Simulation summary

With DFT-PBEsol, we obtain for the band of the symmetric Si-H stretch of SiH3 bonded to Si (one mode per cell) at the reacting site after the step SiH4(g) → SiH3* + H* (at two neighbouring top atoms (bare Si and bare Si)) on otherwise hydrogen-terminated Si(111) surface (1.2 nm² supercell) (remark: the product may have lower forms) a mean length of the stretching bonds of 1.499 Å. Calculations on the band of the O-H stretch of OH bonded to Si (2 modes per cell) at the reacting site before the step Mo(CO)6 → Mo(CO)5* + CO on α-cristobalite SiO2(101) with 4.9 single silanols per nm² (1.6 nm² cell) with r2SCAN+rVV10 yield a mean length of the stretching bonds of 0.964 Å and a Cartesian force constant between the bond's two atoms (along the bond) of 48.9 eV/Å².